When the reaction B-N + HBr → B-Br + H-N of one molecule with one B-N bond in sp²-bonded amorphous BN (after reaction at one 1.44 Å bond chosen for a low-lying TS, a site with 3 N neighbors on the attacked B and 3 B on the leaving N, at 106° and 112° to the bond) is calculated with r2SCAN+rVV10 (remark: the glass is a bond-switching model; the molecule falls apart with no barrier; the attacked bond doesn't fully break), the distance of the departing nitrogen atom from the attacked boron atom is 1.71 Å, the distance of the molecule's bromine atom from the attacked boron atom is 2.12 Å, the internuclear distance r from the transferred H to the Br of the attacking molecule is 2.60 Å and the separation between the departing nitrogen and the hydrogen being transferred is 1.03 Å.